transition-state theory on optB88-vdW//r2SCAN+rVV10 run on amorphous HfO2 with 6.7 OH per nm², (cyclopentadienyl)trimethoxohafnium adsorbed on a full inhibitor layer of bis(dimethylamino)dimethylsilane (bound by SiMe2(NMe2)2 + H* → SiC4H12N* + C2H7N; 1.7 per nm²), less one molecule per cell,, 1.19 nm² cell, gas at 10 Pa (remark: not checked against measurements; one patch of a glass that a learned potential made; with estimated vibrations) finished: log10(θ) at adsorption-desorption equilibrium for the intact molecule, 250 °C, reactions ignored = -1.4
transition-state theory on r2SCAN+rVV10 run on OH-terminated amorphous TiO₂ (4.1 OH nm⁻²), bis(cyclopentadienyl)ruthenium adsorbed, 1.46 nm² supercell, gas pressure 10 Pa (remark: not checked against measurements; one patch of a glass that a learned potential made) finished: log10(θ) at adsorption-desorption equilibrium for the intact molecule, 250 °C, reactions ignored = -3.2
transition-state theory on ωB97M-V//r2SCAN+rVV10 run on amorphous SiO₂ with a methylated surface, used as a model of SiOCH, having 2.8 Si-CH₃ and 1.4 OH per square nanometer, RuO4 adsorbed on a full inhibitor layer of HCOOH (bound by HCOOH + OH* → CHO2* + H2O; 1.4 per nm²), less one molecule per cell,, 1.45 nm² supercell, gas pressure 10 Pa (remark: not checked against measurements; one patch of a glass that a learned potential made; the slab may have a lower form; with estimated vibrations) finished: log10(θ) at adsorption-desorption equilibrium for the intact molecule, 250 °C, reactions ignored = -6.8
transition-state theory on optB88-vdW//r2SCAN+rVV10 run on bare Mo(110), Mo(CO)6 adsorbed on a full inhibitor layer of ethanethiol (bound by EtSH → C2H5S* + ½ H2; 5.9 per nm²), 1.54 nm² cell, gas at 10 Pa (remark: not checked against measurements; with estimated vibrations) finished: log10(θ) at adsorption-desorption equilibrium for the intact molecule, 250 °C, reactions ignored = -7.9
transition-state theory on optB88-vdW//r2SCAN+rVV10 run on pristine Cu(111), HfCl4 adsorbed on a full inhibitor layer of 1-octanethiol (bound by OctSH → C8H17S* + ½ H2; 6.1 per nm²), less one molecule per cell,, 1.48 nm² supercell, gas pressure 10 Pa (remark: not checked against measurements; with estimated vibrations) finished: log10(θ) at adsorption-desorption equilibrium for the intact molecule, 250 °C, reactions ignored = -6.1
transition-state theory on optB88-vdW//r2SCAN+rVV10 run on pristine W(110), tetrakis(dimethylamido)hafnium adsorbed on a full inhibitor layer of bis(dimethylamino)dimethylsilane (bound by SiMe2(NMe2)2 → SiC4H12N* + C2H6N*; 1.3 per nm²), less one molecule per cell,, 1.48 nm² supercell, gas pressure 10 Pa (remark: not checked against measurements; with estimated vibrations) finished: log10(θ) at adsorption-desorption equilibrium for the intact molecule, 250 °C, reactions ignored = 0.0
transition-state theory on r2SCAN+rVV10 run on pristine Ru(0001), pentakis(dimethylamido)tantalum adsorbed on a full inhibitor layer of butanethiol (bound by BuSH → C4H9S* + ½ H2; 5.7 per nm²), less one molecule per cell,, 1.57 nm² supercell, gas pressure 10 Pa (remark: not checked against measurements; with estimated vibrations) finished: log10(θ) at adsorption-desorption equilibrium for the intact molecule, 250 °C, reactions ignored = -10.0
transition-state theory on HSE06-D3(BJ)//r2SCAN+rVV10 run on Cu₂O(100) with 5.6 bridging OH/nm² (model of native copper oxide), MoCl5 adsorbed on a full inhibitor layer of butanethiol (bound by BuSH + OH* → C4H9S* + H2O; 5.6 per nm²), less one molecule per cell,, 1.43 nm² supercell, gas pressure 10 Pa (remark: not checked against measurements; its electronic state is in doubt; with estimated vibrations) finished: log10(θ) at adsorption-desorption equilibrium for the intact molecule, 400 °C, reactions ignored = -2.2
transition-state theory on optB88-vdW//r2SCAN+rVV10 run on amorphous Si₃N₄ surface with 4.3 NH₂ nm⁻² and 4.3 NH nm⁻², tetrakis(dimethylamido)hafnium adsorbed on a full inhibitor layer of hexafluoroacetylacetone (enol) (bound by Hhfac + NH2* → C5HO2F6* + NH3; 1.7 per nm²), less one molecule per cell,, 1.16 nm² supercell, gas pressure 10 Pa (remark: not checked against measurements; one patch of a glass that a learned potential made; the slab has a lower form; with estimated vibrations) finished: log10(θ) at adsorption-desorption equilibrium for the intact molecule, 250 °C, reactions ignored = -3.4
transition-state theory on optB88-vdW//r2SCAN+rVV10 run on TiN(111) with a full monolayer of O at the next-layer N lattice sites and 1/3 ML H bonded to O, bis(cyclopentadienyl)cobalt adsorbed, 0.93 nm² supercell, gas pressure 10 Pa (remark: not checked against measurements) finished: log10(θ) at adsorption-desorption equilibrium for the intact molecule, 250 °C, reactions ignored = -4.4
transition-state theory on r2SCAN+rVV10 run on OH-terminated amorphous Al₂O₃ (7.2 OH nm⁻²), Mo(CO)6 adsorbed on a full inhibitor layer of trichloro(propyl)silane (bound by Si(nPr)Cl3 + H* → SiC3H7Cl2* + HCl; 2.7 per nm²), 1.11 nm² supercell, gas pressure 10 Pa (remark: not checked against measurements; one patch of a glass that a learned potential made; the slab has a lower form; with estimated vibrations) finished: log10(θ) at adsorption-desorption equilibrium for the intact molecule, 250 °C, reactions ignored = -6.5